detailed balance with unit sticking on rev-vdW-DF2 run on MoO2I* on Mo(110) (remark: this method missed its lab check on binding energies; a bond is so stretched that an adsorbate may be little more than its pieces; some starts fell apart, so it may be short-lived) finished: log10(k_des/s⁻¹) at 200 °C = -47.3, log10(k_des/s⁻¹) at 300 °C = -35.8, log10(k_des/s⁻¹) at 400 °C = -27.7
detailed balance with unit sticking on r2SCAN+rVV10//rev-vdW-DF2 run on SiBr2 adsorbed on Si-terminated hexagonal MoSi2(10-11) (remark: the same calculation in rev-vdW-DF2 missed its lab check on binding energies; some starts fell apart, so it may be short-lived) finished: log10(k_des/s⁻¹) at 200 °C = -11.5, log10(k_des/s⁻¹) at 300 °C = -6.6, log10(k_des/s⁻¹) at 400 °C = -3.1
detailed balance with unit sticking on optB88-vdW//rev-vdW-DF2 run on cyclo[C(CH2CH3)CH2CH2CHCHCH](ads) on Ru(0001) (remark: the same calculation in rev-vdW-DF2 missed its lab check on binding energies) finished: log10(k_des/s⁻¹) at 200 °C = -6.6, log10(k_des/s⁻¹) at 300 °C = -2.2, log10(k_des/s⁻¹) at 400 °C = 0.8